compound & symmetry & case & functional & remark & substitution energy [eV] \\
\hline
InGa5P6 & Pmm2 & Cd substituting for Ga (site 3 of 3), 1 in 10 & DFT-PBEsol & - & 1.5 \\
La12AgAl3 & P4/mmm & Ge substituting for Al (site 2 of 2), 1 in 6 & PET-MAD-S 1.6 (machine-learned potential) & - & -0.7 \\
SrRh4P3 & P4/mmm, #123 & S_P defect (4-fold site), 1 of 12 replaced & vdW-DF3-opt1 & - & 0.2 \\
ScCuIn & P63/mmc, #194 & Y_Sc defect, 1 of 12 replaced & DFT-PBEsol & - & 0.0 \\
BeZn4Te5 & R3m & Bi substituting for Zn (site 3 of 4), 1 in 16 & DFT-PBEsol & - & 2.6 \\
LiSc2RuO6 & P21/c, #14 & Zr_Sc defect, 1 of 8 replaced & r2SCAN+D3(BJ) & not the ground state; doubtful: it includes the strain energy of another functional's geometry & -0.6 \\
Sc5RhAg4 & P4/mmm & Hf substituting for Sc (next to 8 Ag), 1 in 20 & MACE-MPA-0 (machine-learned potential) & - & 0.8 \\
HfSnPtS6 & P3m1, #156 & Ti_Sn defect, 1 of 4 replaced & DFT (LDA) & doubtful: it includes the strain energy of another functional's geometry & -2.1 \\